Computed values

Q: What does r2SCAN on HSE06 geometries give for Cl on C's site next to interstitial H in 4H-SiC (P63mc) (4H polytype, charge +1, spin 1/2, on the quasi-cubic site of C, about C1 symmetry)?
A: The spin population summed over all C atoms is 0.25 electrons, the spin population summed over all Cl atoms is 0.02 electrons, the spin population summed over all H atoms is 0.00 electrons and the spin population summed over all Si atoms is 0.73 electrons.

Q: What does PBEsol on HSE06 geometries give for a substitutional Cu dopant in diamond (carbon) (charge state +1, S = 1, approximately C_3v symmetry)?
A: The spin population summed over all C atoms is 1.59 electrons and the spin population summed over all Cu atoms is 0.41 electrons.

Q: What does DD-PBE0 on HSE06 geometries give for C on N's site next to C on Si's site in β-Si3N4 (P63/m) (charge 0, spin 1/2, on the N site with 3 Si at a mean 1.73 Å, about Cs symmetry)?
A: The spin population summed over all C atoms is 0.74 electrons, the spin population summed over all N atoms is 0.21 electrons and the spin population summed over all Si atoms is 0.04 electrons.

Q: What does PBEsol on HSE06 geometries give for a C substitutional on Si complexed with a Ge substitutional on Si in alpha-quartz silica (P3₂21) (defect charge -1, electron spin 1/2, point symmetry ~C1) (remark: this charge is never the stable one)?
A: The spin population summed over all C atoms is 0.01 electrons, the spin population summed over all Ge atoms is 0.42 electrons, the spin population summed over all O atoms is 0.55 electrons and the spin population summed over all Si atoms is 0.02 electrons.